Calculations on ZnRuNbHf [I4/mmm] with LDA yield a density of states within about 0.4 eV of the Fermi level of 0.762 states/eV per atom and an energy of mixing from Hf2RuZn and Nb2RuZn in the P4/mmm structure of 46.35 meV/atom.

With LDA, we obtain for Al9NbTaW [Fmm2] a density of states within about 0.4 eV of the Fermi level of 0.334 states/eV per atom.

Calculations on Fe3CoS4 [I-42m] with LDA yield a density of states within about 0.4 eV of the Fermi level of 0.418 states/eV per atom and an energy of mixing from FeS and CoS in the P4/nmm structure of -38.19 meV/atom.

Calculations on FeMn2Ge3 [Cmmm] with HSE06 yield a density of states within about 0.4 eV of the Fermi level of 0.317 states/eV per atom, a spin polarisation near the Fermi level of 1.19 % and a largest spin moment on one atom of 3.917 μB.

Calculations on Nb6Pt3CuNi2 [C2/m] (at 5 GPa) with r2SCAN yield a density of states within about 0.4 eV of the Fermi level of 0.633 states/eV per atom.

Calculations on NbTiS [P4/nmm] with GFN1-xTB (tight binding) (remark: doubtful: it relaxed to a cell whose proportions differ from the given one's by over 8%) yield a density of states within about 0.4 eV of the Fermi level of 2.380 states/eV per atom and a highest zone-centre vibration of the computed cell of 351.1 cm⁻¹.

With PBEsol, we obtain for Au5Mo [P2/m] a density of states within about 0.4 eV of the Fermi level of 0.838 states/eV per atom, a spin polarisation near the Fermi level of -0.51 %, a highest zone-centre vibration of the computed cell of 176.3 cm⁻¹ and a largest spin moment on one atom of 1.213 μB.

With AM05, we obtain for Ag3Cd2BiO6 [C2/m] (-3% biaxial strain in the (010) plane, other dimensions held) a density of states within about 0.4 eV of the Fermi level of 0.204 states/eV per atom.

With PBEsol, we obtain for PtCuRu2O8 [Immm] (biaxial ε∥ = -0.5%, (100) plane) a density of states within about 0.4 eV of the Fermi level of 0.632 states/eV per atom, an energy relative to the unstrained cell of 0.490 meV/atom and a mean in-plane stress, positive in tension of -1.554 GPa.

With r2SCAN, we obtain for Zn2PtPdIr2Ca4 [Cm] a density of states within about 0.4 eV of the Fermi level of 0.345 states/eV per atom, a highest zone-centre vibration of the computed cell of 235.6 cm⁻¹ and an energy of mixing from Ca2IrPdZn and Ca2IrPtZn in the Imm2 structure of 0.538 meV/atom.

Calculations on Mo2WHfTe8 [C2] with vdW-DF-cx yield a density of states within about 0.4 eV of the Fermi level of 0.553 states/eV per atom.

Calculations on Zn3Rh6NbHf2 [Immm] (-0.75% uniaxial strain parallel to [010]) with r2SCAN+SOC yield a density of states within about 0.4 eV of the Fermi level of 0.417 states/eV per atom.